gallium mononitride, (B_Ga + N_i) complex, charge +2, spin 1/2, about Cs symmetry, nucleus: Ga with 4 N at 1.93 to 1.95 Å, 4.98 Å from the atom with the most spin / HSE06 hybrid DFT (remark: the isotropic part lacks core polarization) / isotropic ⁶⁹Ga hyperfine coupling a 6.82 MHz / axial ⁶⁹Ga hyperfine coupling b (A∥ = a + 2b) 0.60 MHz
monoclinic gallium sesquioxide, (N_O + V_O) complex, charge +2, spin 1/2, on the O site with 4 Ga at a mean 2.01 Å and the O site with 3 Ga at a mean 1.87 Å, about C1 symmetry, nucleus: Ga with 3 O at 1.83 to 1.87 Å and 1 N at 1.90 Å, 1.9 Å from the atom with the most spin / DD-PBE0 on HSE06 geometries (remark: the isotropic part lacks core polarization) / isotropic ⁶⁹Ga hyperfine coupling a -118 MHz / axial ⁶⁹Ga hyperfine coupling b (A∥ = a + 2b) 2.81 MHz